* hydroxylated α-cristobalite SiO₂(101) (single silanols, 4.9 OH/nm²), Hf atom (in C7H14HfN3; bonded to 3 N and 5 C, and to O of the surface) of the adsorbed product of the step O-Hf(C5H5)(NMe2)2* + N2H4 → O-Hf(C5H5)(NMe2)(NHNH2)* + HNMe2 (earlier: HfCp(NMe2)3 binds at O-H and loses NMe2 as HNMe2), at a coverage of 0.61/nm²: HSE06 ΔSCF on r2SCAN+rVV10 geometries (remark: not checked against measurements; the product may have lower forms; less sure for a transition metal in a compound) hafnium 4f7/2 binding energy minus that of hafnium bonded to 3 nitrogen and 5 carbon atoms in gaseous HfCp(NMe2)3 1.22 eV
* surface reaction CHCHCC_ads → CHCC_ads + CH_ads at the Si/Ti-terminated (0001) surface of Ti₅Si₃: r2SCAN+rVV10//rev-vdW-DF2 (remark: not checked against measurements; run without spin, with rev-vdW-DF2's change with spin added; the program warned about an electronic state) reaction energy with each species adsorbed separately -0.88 eV
* 4H-silicon carbide, P–Al defect pair (PSi–AlSi), 4H polytype, charge 0, C1 symmetry, atom: the defect's P, with 4 C as neighbours: r2SCAN meta-GGA Einstein wavenumber ν̃_E in the stiffest direction with the remaining atoms held fixed 540 1/cm, Einstein wavenumber along the intermediate principal axis (all other atoms fixed) 511 1/cm, Einstein-oscillator wavenumber ν̃_E for one atom vibrating along its axis of smallest force constant in an otherwise rigid lattice 505 1/cm
* gaseous Mo(NMe2)2, name: bis(dimethylamido)molybdenum: CCSD(T)//ωB97X-D3(BJ) (remark: not checked against measurements) adiabatic ionization potential 5.80 eV, vertical EA 0.43 eV, AEA 0.58 eV, anion vertical detachment energy 0.56 eV
* diamond(111) with each topmost C atom bonded to one H atom, band of the C-H stretch of CH bonded to three C (the higher in wavenumber of 2 such; 3 modes per cell) at the reacting site after the step C-H* + Hf(NMe2)4 → C-Hf(NMe2)3* + HNMe2, A_cell = 0.9 nm²: rev-vdW-DF2 (remark: the product may have lower forms) mean length of the bonds involved in the stretch 1.108 Å
* rock salt AlN with Li on 12.5% of the cation sites and Hf on 25% of the cation sites, stress-free, one quasi-random Al30Hf12Li6N48 cell: r2SCAN+rVV10 ECN(Al) 5.4, mean bond length at Al sites 2.045 Å, ECN(Li) 5.5, mean bond length at Li sites 2.179 Å, ECN(Hf) 5.7, mean bond length at Hf sites 2.141 Å
* amorphous In-Ga oxide (In:Ga = 1:5), Ga atom (bonded to 5 O; to 4 O without the defect; 3.73 Å from the defect) at interstitial H (charge +1; as a hydroxyl; nearest metals Ga at 2.3 Å, Ga at 2.6 Å, Ga at 2.8 Å, Ga at 2.8 Å and Ga at 2.8 Å): HSE06 on r2SCAN geometries (remark: such values missed their lab check; a learned potential made the glass; the sign means little, as η is near 1) ⁷¹Ga quadrupolar coupling constant C_Q -16.1 MHz
* monoclinic La:HfO₂ (space group P21/c) with 12.5% La on the cation sublattice, 3.12% compensating vacancies on the O sublattice and sequential dopant filling of adjacent cation layers perpendicular to the polar phase's c axis, fully relaxed Hf₂₈La₄O₆₂ supercell: r2SCAN+rVV10 angle between the a and c axes of the monoclinic cell (β) 98.0 deg, V per cation 35.48 Å^3
* gaseous SiF3(iPr-amd)⁻, doublet, anion of: (N,N'-diisopropylacetamidinato)trifluorosilane: ωB97X-D3(BJ) (remark: the ion is at best metastable) ZPE correction 6.882 eV
* aqueous Si-N scission with the H₃PO₄/H₃O⁺ pair as the etchant (Si(CH₃)(OH)₂-NHSiH₃ cluster for SiCN), associative mechanism, 3 additional explicit waters, preformed etchant complex at 1 mol/L: r2SCAN-D4/SMD//B3LYP-D4 (remark: this method missed its lab check; in ωB97M-V/SMD it lies below a neighboring minimum, so is no barrier from that side) Gibbs free energy of TS2 (Si–N bond cleavage) relative to the separated reactants at 25 °C 9.9 kJ/mol
* Hf on W's site beside O on Se's site in free-standing monolayer 2H-WSe2: rev-vdW-DF2 (remark: such values missed their lab check) ε(0/-1) − Ev 0.54 eV, Ec − ε(0/-1) 1.06 eV, defect level ε(0/-1) with respect to the vacuum level -4.78 eV, ε(-1/-2) − Ev 1.47 eV, Ec − ε(-1/-2) 0.13 eV, defect level ε(-1/-2) with respect to the vacuum level -3.84 eV
* reaction 29 NiSi(s) + Ni(EtCp)2(g) → 15 Ni2Si(s) + 14 SiC(s) + 9 H2(g): RPBE//rev-vdW-DF2 (remark: this method missed its lab check, putting depositions too far uphill) reaction energy (electronic) -0.19 eV, Gibbs reaction energy at 200 °C, all gases at 1 bar each -5.87 eV, Gibbs reaction energy at 300 °C, all gases at 1 bar each -6.67 eV, Gibbs reaction energy at 400 °C, all gases at 1 bar each -7.44 eV
* hafnon (hafnium silicate), H–Si defect pair (Hᵢ–Si_Hf), charge 0, spin 1/2, about C1 symmetry, nucleus: O with 2 Si at 1.66 to 1.70 Å and 1 Hf at 2.35 Å, 1.7 Å from the atom with the most spin: PBEsol on HSE06 geometries (remark: this charge is never the stable one) a_iso(¹⁷O) -63.9 MHz, anisotropic ¹⁷O hyperfine coupling constant b (A∥ = a + 2b) -7.53 MHz, ¹⁷O CQ -4.62 MHz, net spin within the atom's Voronoi cell 0.049 electrons
* gallium phosphide, Zn–Cd defect pair (ZnGa–CdGa), ground-state structure at each charge state q: HSE06 hybrid DFT (remark: a charge isn't stable at this strain; not checked against measurements) change in defect formation energy at +2% biaxial strain in the (001) plane, most favorable orientation, charge state 0 -243 meV
* amorphous gallium zinc oxide with an atomic Ga:Zn ratio of 5:1, O atom (bonded to 2 Ga and 1 Zn; 3.08 Å from the defect) at interstitial H (charge -1; as H on metal; nearest metals Ga at 1.5 Å, Zn at 2.0 Å, Ga at 3.0 Å, Ga at 3.3 Å and Ga at 3.3 Å): HSE06 on r2SCAN geometries (remark: such values missed their lab check; a learned potential made the glass; usually not the lowest form at this charge; includes a lasting rearrangement of the glass; the sign means little, as η is near 1) oxygen-17 quadrupolar coupling C_Q -4.81 MHz
* amorphous In-Ga-Zn oxide (In:Ga:Zn = 1:3:2), O atom (neighbours Ga at 1.82 Å (which has 4 O), Ga at 1.88 Å (4 O), Zn at 1.96 Å (3 O); 2.97 Å from the defect) at an O vacancy (charge 0; the missing O was bonded to 1 In and 2 Zn; nearest metals Zn at 1.8 Å, In at 1.8 Å, Zn at 1.8 Å, In at 3.4 Å and In at 3.4 Å): r2SCAN with a full core hole (remark: such values missed their lab check; a learned potential made the glass) oxygen K-edge absorption threshold shift ΔE relative to the same atom in the absence of the defect -0.06 eV, O K-edge XANES centroid shift (same atom, with defect minus without) 0.05 eV
* bare Rh(111) slab, C atom (in CH3; bonded to 3 H, and to 3 Rh of the surface; one of 2 alike) of the adsorbed product of the step AlMe2* → AlMe* + Me* (earlier: AlMe3 monomer dissociates at its bond to Me), at a coverage of 1.01/nm²: RPBE ΔSCF on r2SCAN+rVV10 geometries (remark: not checked against measurements; the product may have lower forms) vacuum-referenced C 1s BE shift (adsorbate-free substrate's work function added) from the vapor-phase AlMe3 value for C with bonds to 3 H and Al -0.35 eV
* beta-silicon nitride, Hg substitutional on Si (HgSi), charge +1, spin 3/2, about C1 symmetry, nucleus: Si with 4 N at 1.71 to 1.75 Å, 4.2 Å from the atom with the most spin, mean of 2 alike: HSE06 hybrid DFT (remark: the ground state is unsure; the isotropic part lacks core polarization) ²⁹Si a_iso 8.76 MHz, anisotropic ²⁹Si hyperfine constant b (A∥ = a + 2b) 0.15 MHz
* orthorhombic rhodium silicide (space group Pnma, no. 62), V_Si–Br complex, Br coordinated by 6 Rh and 4 Si, vacancy formation energy included, Br referenced to Br₂ gas and removed Si to elemental Si: PBEsol on rescaled r2SCAN geometries (remark: not checked against measurements) heat of solution without zero-point correction 3.37 eV, heat of solution with the ZPE correction calculated in r2SCAN 3.40 eV
* gallium nitride, Mg–Fe defect pair (MgGa–FeGa), charge -1, spin 5/2, about Cs symmetry, nucleus: Fe with 4 N at 1.92 to 1.98 Å, part of the defect and with the most spin: r2SCAN on HSE06 geometries (remark: transition-metal guests' couplings missed their lab check; the orbital term is left out, and may be large) isotropic hyperfine constant a of iron-57 -10.8 MHz, iron-57 axial hyperfine constant (A∥ − A_iso)/2 -0.15 MHz
* CoSi2 (space group Fm-3m), randomly placed F atoms on Co sites, 12.1 per 100 lattice sites, or 36% of the Co sites: GGA-PBEsol (remark: the lattice partly rebuilt itself on relaxing; a cell changed shape, which a film might not allow) crystallographic density Dx 4.22 g/cm3, ΔV/V0 vs. the defect-free crystal with equal site count (uncertainty ≥ 0.5 percentage points) 5.5 %
* porous low-k organosilicate glass (SiCOH) with two methyl groups per three Si atoms (simulated as Si₂₇C₁₈O₄₅H₅₄), one NO molecule, most favorable site in one cell, center to nearest glass atom 2.9 Å before insertion, shortest contact after insertion 2.90 Å for O–H: r2SCAN+rVV10 (remark: not checked against measurements; the glass is a bond-switching model; the search can miss sites where the gas takes an electron or reacts) E_sol (vs. free gas, < 0 if bound) -0.23 eV, zero-point energy correction to the solution energy 0.02 eV
* Cu2O (space group Pn-3m), interstitial K, in the lowest form on its migration path: GGA-PBEsol (remark: a rival form or path lies close; not checked against measurements) relaxation volume in charge state +1 with the Fermi level at the valence band maximum 15.3 Å^3, relaxation volume for q = +1, EF at the CBM 18.2 Å^3
* amorphous indium zinc oxide with an atomic In:Zn ratio of 1:1, O atom (neighbours In at 2.03 Å (which has 5 O), In at 2.07 Å (6 O), In at 2.14 Å (6 O); 3.11 Å from the defect) at an O vacancy with one H 4.2 Å away (charge +1; as H on metal; the missing O was bonded to 3 In and 1 Zn; the metals nearest to the vacant site are In at 2.0 Å, In at 2.3 Å, In at 2.5 Å, Zn at 2.6 Å and Zn at 2.6 Å): LAK on r2SCAN geometries (remark: such values missed their lab check; a learned potential made the glass) oxygen-17 quadrupolar coupling C_Q 4.88 MHz, electric field gradient asymmetry parameter 0.59